First-principles data

When the (100) surface of Ba2As (I4/mmm) (12.3 Å film) is calculated with optB88-vdW, the density of states within about 0.2 eV of the Fermi level is 0.807 states/eV per atom. When Ag2Cu3In (Cm, No. 8) is calculated with optB88-vdW, the density of states within about 0.2 eV of the Fermi level is 0.298 states/eV per atom. When the (10-10) facet of Ni5Si (P-62m, No. 189) (film 14.7 angstroms in thickness) is calculated with hybrid DFT (HSE06), the density of states within about 0.2 eV of the Fermi level is 0.632 states/eV per atom. We ran DFT (r2SCAN) on the (101) surface of NbMo4 (I4/m) (8.6 Å film) and found that its density of states within about 0.2 eV of the Fermi level is 0.752 states/eV per atom. We ran hybrid DFT (HSE06) on the (311) facet of L12 NbRh3 (film 3.5 angstroms in thickness) and found that its density of states within about 0.2 eV of the Fermi level is 0.742 states/eV per atom. We ran DFT (r2SCAN) on the (0001) facet of Pd3Te2 (R32, No. 155) (film 5.3 angstroms in thickness) and found that its density of states within about 0.2 eV of the Fermi level is 0.737 states/eV per atom. We ran rev-vdW-DF2 on CuRh5 (P4/mmm, No. 123) and found that its density of states within about 0.2 eV of the Fermi level is 1.317 states/eV per atom. When the (101) facet of B2Nb3 (P4/mbm, No. 127) (film 4.3 angstroms in thickness) is calculated with hybrid DFT (HSE06), the density of states within about 0.2 eV of the Fermi level is 0.453 states/eV per atom. We ran DFT-PBEsol on La4CuZn (P4/mmm) and found that its density of states within about 0.2 eV of the Fermi level is 1.047 states/eV per atom. When the (100) facet of CoIrTi6 (I4/mmm, No. 139) (film 6.4 angstroms in thickness) is calculated with DFT-PBEsol, the density of states within about 0.2 eV of the Fermi level is 1.360 states/eV per atom and the largest spin moment on one atom is 0.000 μB. When a (110) film of Ti2MoAl (about 14 Å thick, with Ta for the outermost Ti) is calculated with mBEEF, the density of states within about 0.2 eV of the Fermi level is 0.660 states/eV per atom. We ran r2SCAN+rVV10 on the (110) facet of GaPdRhZn (P4mm, No. 99) (film 12.9 angstroms in thickness) and found that its density of states within about 0.2 eV of the Fermi level is 0.279 states/eV per atom.